compound, space group, method, result
C10H18O4S2, P21/c, r2SCAN+rVV10, V_zz(S) 7.21 ×10²¹ V/m²; S quadrupolar asymmetry parameter η_Q 0.68; S NQCC (absolute value) 12.1 MHz; S NQR frequency ν_NQR (highest line) 6.50 MHz
KAgN4O12, P21/c, r2SCAN, V_zz(K) 1.21 ×10²¹ V/m²; K quadrupolar asymmetry parameter η_Q 0.88; K NQCC (absolute value) 1.76 MHz; K NQR frequency ν_NQR (highest line) 0.987 MHz; V_zz(Ag) -7.18 ×10²¹ V/m²; Ag quadrupolar asymmetry parameter η_Q 0.10
ZnIr3B2, Pmma, r2SCAN, V_zz(Zn) -1.86 ×10²¹ V/m²; Zn quadrupolar asymmetry parameter η_Q 0.11; Zn NQCC (absolute value) 5.48 MHz; Zn NQR frequency ν_NQR (highest line) 1.64 MHz
Cu2NbSe4, P-42m, r2SCAN+rVV10, V_zz(Cu) 1.21 ×10²¹ V/m²; Cu quadrupolar asymmetry parameter η_Q 0.05; Cu NQCC (absolute value) 6.45 MHz; Cu NQR frequency ν_NQR (highest line) 3.23 MHz; V_zz(Nb) 6.14 ×10²¹ V/m²; Nb quadrupolar asymmetry parameter η_Q 0.00
CaAu4ZnAl2, R-3m, r2SCAN, V_zz(Ca) 0.27 ×10²¹ V/m²; Ca quadrupolar asymmetry parameter η_Q 0.00; Ca NQCC (absolute value) 0.270 MHz; Ca NQR frequency ν_NQR (highest line) 0.058 MHz; V_zz(Zn) 2.24 ×10²¹ V/m²; Zn quadrupolar asymmetry parameter η_Q 0.00
In3Mg9Sr, C2/m, r2SCAN, V_zz(Sr) -2.08 ×10²¹ V/m²; Sr quadrupolar asymmetry parameter η_Q 0.18; Sr NQCC (absolute value) 15.3 MHz; Sr NQR frequency ν_NQR (highest line) 2.55 MHz
Ag5YRa2S6, C2/m, r2SCAN, V_zz(Ra) -6.04 ×10²¹ V/m²; Ra quadrupolar asymmetry parameter η_Q 0.68; V_zz(Y) 2.96 ×10²¹ V/m²; Y quadrupolar asymmetry parameter η_Q 0.45
CuMnCaAs2, I-4m2, r2SCAN, V_zz(As) -6.19 ×10²¹ V/m²; As quadrupolar asymmetry parameter η_Q 0.64; As NQCC (absolute value) 46.5 MHz; As NQR frequency ν_NQR (highest line) 24.8 MHz
Al3Cu2NiZr2Hf, Amm2, r2SCAN, V_zz(Hf) -17.2 ×10²¹ V/m²; Hf quadrupolar asymmetry parameter η_Q 0.40; Hf NQCC (absolute value) 1401 MHz; Hf NQR frequency ν_NQR (highest line) 295 MHz; V_zz(Zr) -7.10 ×10²¹ V/m²; Zr quadrupolar asymmetry parameter η_Q 0.61
Ru2YCaSi2, P4mm, r2SCAN, V_zz(Ca) -1.59 ×10²¹ V/m²; Ca quadrupolar asymmetry parameter η_Q 0.00; Ca NQCC (absolute value) 1.57 MHz; Ca NQR frequency ν_NQR (highest line) 0.336 MHz; V_zz(Y) -2.02 ×10²¹ V/m²; Y quadrupolar asymmetry parameter η_Q 0.00
BaCaPtSi3, Fmmm, r2SCAN, V_zz(Ba) -9.67 ×10²¹ V/m²; Ba quadrupolar asymmetry parameter η_Q 0.43; Ba NQCC (absolute value) 55.2 MHz; Ba NQR frequency ν_NQR (highest line) 28.4 MHz; V_zz(Ca) 1.21 ×10²¹ V/m²; Ca quadrupolar asymmetry parameter η_Q 0.75
LiO2, Pbca, r2SCAN, V_zz(Li) 0.24 ×10²¹ V/m²; Li quadrupolar asymmetry parameter η_Q 0.12; Li NQCC (absolute value) 0.234 MHz; Li NQR frequency ν_NQR (highest line) 0.118 MHz; V_zz(O) -25.2 ×10²¹ V/m²; O quadrupolar asymmetry parameter η_Q 0.84